First-principles data

Formula & Space group & System & Method & Remark & Defect formation enthalpy ΔH$_{f}$ [eV] \\
\hline
Mo$_{2}$P$_{7}$Ta$_{3}$W$_{2}$ & P3m1 & neutral B$_{i}$, 42-site supercell, all Δμ = 0 relative to the elemental phases & DFT (PBEsol) & - & 1.67 \\
Al$_{2}$C$_{2}$Ta$_{3}$Zr & P3m1 & neutral V$_{Zr}$, 32-site supercell, all Δμ = 0 relative to the elemental phases & r²SCAN+SOC & - & 4.29 \\
Pt2Pd8Sn & P-1 & neutral Sn-on-Pt antisite, 33-atom cell, from the pure elements & r²SCAN+SOC & doubtful: it includes the strain energy of another functional's geometry & -1.77 \\
Hg3ZnS4 & P-43m & neutral Zn interstitial, 32-atom cell, from the pure elements & DFT (PBEsol) & - & 0.81 \\
La4Ge3 & I-43d & neutral La interstitial, 28-atom cell, La-rich & SevenNet-0 (machine-learned potential) & - & 1.66 \\
CdMg$_{2}$O$_{4}$Zn & Cm & neutral Cd$_{Zn}$, 32-site supercell, all Δμ = 0 relative to the elemental phases & SevenNet-l3i5 (machine-learned potential) & - & 1.12 \\
AuGaZr & P3m1 & neutral Au$_{Zr}$, 54-site supercell, all Δμ = 0 relative to the elemental phases & MACE-MPA-0 (machine-learned potential) & - & 1.79 \\
GaPtSi & P4/nmm & neutral V$_{Si}$, 24-site supercell, all Δμ = 0 relative to the elemental phases & r²SCAN+rVV10+SOC & - & 1.17 \\
Ag$_{4}$Br$_{3}$I & I$\bar{4}$2m & neutral V$_{Br}$ (site 2 of 2), 32-site supercell, all Δμ = 0 relative to the elemental phases & HSE06 hybrid DFT & doubtful: it includes the strain energy of another functional's geometry & 3.04 \\
AgGaSc$_{2}$ & Fm$\bar{3}$m & neutral C$_{i}$, 32-site supercell, all Δμ = 0 relative to the elemental phases & vdW-DF & doubtful: it includes the strain energy of another functional's geometry & 0.42 \\
HfNi$_{9}$Si$_{2}$ & P4/mmm & neutral V$_{Hf}$, 48-site supercell, all Δμ = 0 relative to the elemental phases & r²SCAN+SOC & doubtful: it includes the strain energy of another functional's geometry & 4.06 \\
YScN2 & R-3m & neutral N vacancy, 28-atom cell, from the pure elements & DFT-LDA & doubtful: it includes the strain energy of another functional's geometry & 4.14 \\